Simulation summary

gaseous BCl2(NHMe) (name: dichloro(methylamino)borane) was studied in binary-encounter-Bethe (BEB) theory on Hartree-Fock orbitals with an ωB97M-V threshold (remark: not checked against measurements), where its maximum total electron ionization cross section σ_max equals 12.5 Å² and its electron kinetic energy at the ionisation cross-section peak (E_peak) equals 74 eV.

gaseous AlH(nPr) (name: hydrido(propyl)aluminium) was studied in binary-encounter-Bethe (BEB) theory on Hartree-Fock orbitals with an ωB97M-V threshold (remark: not checked against measurements), where its maximum total electron ionization cross section σ_max equals 12.2 Å² and its electron kinetic energy at the ionisation cross-section peak (E_peak) equals 64 eV.

gaseous BeO (name: beryllium monoxide) was studied in binary-encounter-Bethe (BEB) theory on Hartree-Fock orbitals with an ωB97M-V threshold (remark: not checked against measurements), where its maximum total electron ionization cross section σ_max equals 4.33 Å² and its electron kinetic energy at the ionisation cross-section peak (E_peak) equals 71 eV.

gaseous Hf(NCO)2 (name: bis(isocyanato)hafnium) was studied in binary-encounter-Bethe (BEB) theory on Hartree-Fock orbitals with an ωB97M-V threshold (remark: not checked against measurements; Hartree-Fock's electronic state may differ from DFT's), where its maximum total electron ionization cross section σ_max equals 12.5 Å² and its electron kinetic energy at the ionisation cross-section peak (E_peak) equals 83 eV.

gaseous SbClBr (name: bromochloroantimony) was studied in binary-encounter-Bethe (BEB) theory on Hartree-Fock orbitals with an ωB97M-V threshold (remark: not checked against measurements), where its maximum total electron ionization cross section σ_max equals 11.5 Å² and its electron kinetic energy at the ionisation cross-section peak (E_peak) equals 60 eV.

Within binary-encounter-Bethe (BEB) theory on Hartree-Fock orbitals with an ωB97M-V threshold, gaseous GaH(PH3) (name: hydrido(phosphine)gallium) (remark: not checked against measurements) is found to have a maximum total electron ionization cross section σ_max of 9.13 Å² and an electron kinetic energy at the ionisation cross-section peak (E_peak) of 58 eV.

Within binary-encounter-Bethe (BEB) theory on Hartree-Fock orbitals with an ωB97M-V threshold, gaseous V(O)H (name: hydridooxovanadium) (remark: not checked against measurements; Hartree-Fock's electronic state may differ from DFT's) is found to have a maximum total electron ionization cross section σ_max of 5.65 Å² and an electron kinetic energy at the ionisation cross-section peak (E_peak) of 80 eV.

gaseous AlH2(NEt2) (name: (diethylamido)dihydridoaluminium) was studied in binary-encounter-Bethe (BEB) theory on Hartree-Fock orbitals with an ωB97M-V threshold (remark: not checked against measurements), where its maximum total electron ionization cross section σ_max equals 16.6 Å² and its electron kinetic energy at the ionisation cross-section peak (E_peak) equals 72 eV.